Calculated properties

At the RPBE on rescaled r2SCAN geometries level, a suspended (111)-oriented film, 0.67 nm in thickness, of cubic elemental tantalum [Im-3m] (7-layer slab) (remark: functionals differ widely on its moments) shows a largest atomic magnetic moment of 0.00 μB.

According to r2SCAN, a H_i center in 2H-moly disulfide (2H polytype, experimental lattice constants, charge state -1) has a Bader charge of S (one atom 1.4 Å from the defect's centre) of -0.43 e, a Bader charge of S (mean over 2 atoms 2.4 Å from the defect's centre) of -0.63 e, a Bader charge of S (mean over 2 atoms 2.6 Å from the defect's centre) of -0.63 e, a Bader charge of Mo (mean over 2 atoms 3.0 Å from the defect's centre) of 1.21 e, a Bader charge of S (one atom 3.1 Å from the defect's centre) of -0.63 e and a Bader charge of Mo (one atom 3.5 Å from the defect's centre) of 1.23 e.